Simulation summary

crystal & symmetry & system & functional & cell volume per atom [A^3/atom] \\
\hline
ZnMnTe2 & No. 166 & +0.8% [0001] uniaxial strain & PBEsol & 22 \\